Calculated properties

DFT-PBEsol predicts that monoclinic Ti3HfSi4 (Pm) (biaxial ε∥ = +0.5%, (001) plane) has a volume of 15.2 Å³/atom.
DFT-PBEsol gives orthorhombic Zn2Hg3Mg3Se8 (Cmm2) (at the lattice parameters of Cd3Hg3Zn2Se8) a bulk modulus of 46 GPa.
MACE-MPA-0 (machine-learned potential) gives trigonal GaInSb2 (P3m1) a bulk modulus of 44 GPa.
DFT-PBE predicts that trigonal InScYN3 (P3m1) (biaxial ε∥ = -3%, (0001) plane) has a volume of 12.5 Å³/atom.